* Sr3SbBO3 in P63/mmc, Si incorporated on the B sublattice: DFT-HSE06 ε(+/0) − Ev 1.07 eV, Ec − ε(+/0) 1.86 eV, ε(0/-) − Ev 1.68 eV, Ec − ε(0/-) 1.25 eV